DFT results

PBEsol ΔSCF on r2SCAN+rVV10 geometries predicts that a surface Mg atom (bonded to 5 O; 2.2 Å below the adsorbate-free surface's top heavy atom) beside intact adsorbed ZrCp(NMe2)3 on pristine MgO (100) facet (coverage 0.71 per nm²) (remark: its lab check passed, but had no case like this; its calibration, in a metal, may not carry over; a bond of the surface opens) has a core-level Mg 2p3/2 binding energy (from the vacuum level of the adsorbate-free surface, calibrated to one measured line) of 53.27 eV.
transition-state theory on r2SCAN+rVV10 gives the reaction butanal → C4H7O* + H* (by C-H scission, with the H going to the surface's N) on bare TiN(100) (1.16 nm² cell, gas at 10 Pa) (remark: this method missed its lab check on sticking probabilities; the path was followed in a higher electronic state; the product can fall back, so it assumes a further step that takes 1 s; with estimated vibrations) a log10 of the net rate per site in s⁻¹, ignoring competing reactions (150 °C) of -8.3, a log10 of the net rate per site in s⁻¹, ignoring competing reactions (250 °C) of -6.8, a log10 of the net rate per site in s⁻¹, ignoring competing reactions (350 °C) of -7.4 and a log10 of the net rate per site in s⁻¹, ignoring competing reactions (450 °C) of -8.2.